Simulation summary

[ωB97X-D3(BJ)] gas-phase reaction Hf(MeCp)2(CH3)2 + Si(OH)(CH3)(OSiH3)2 → Hf(OSi(CH3)(OSiH3)2)(MeCp)(CH3)2 + MeCpH, second reactant: a molecular model of a silanol beside a methyl; surface modeled: a low-k organosilicate; MeCpH: 1-methylcyclopentadiene: length of the reacting H–O bond in the second reactant = 0.96 angstrom, MBO(H–O) for the reacting bond in the second reactant = 0.93
[ωB97X-D3(BJ)] transition state of the gas-phase protolysis Co(acac)2 + HI → Co(acac)I + Hacac, quartet path; Hacac: acetylacetone (enol), acac: acetylacetonate: length of the developing hydrogen–oxygen bond = 1.11 angstrom, BO_Mayer(H–O) of the forming bond = 0.56
[ωB97X-D3(BJ)] transition state of the gas-phase silylation Rh(acac)(cod) + SiHCl3 → Rh(SiCl3)(cod) + Hacac, singlet path, step 1 of 2; Hacac: acetylacetone (enol), acac: acetylacetonate, cod: 1,5-cyclooctadiene: H–O distance (bond formed in the reaction) = 2.40 angstrom, Mayer bond order of the new H–O bond made by the reaction = 0.00
[ωB97X-D3(BJ)] gas-phase addition pathway from MoOCl4 + HCOOH to Mo(HCOO)(OH)Cl4 (remark: a species has a lower, rearranged form): distance in the product between the formerly bonded H and O atoms = 6.19 angstrom, H–O Mayer bond order in the product (broken bond) = 0.00, d(Mo–O) of the new bond in the product = 1.84 angstrom, MBO of the newly formed Mo–O bond in the product = 1.09, d(H–O) of the new bond in the product = 0.97 angstrom, MBO of the newly formed H–O bond in the product = 0.92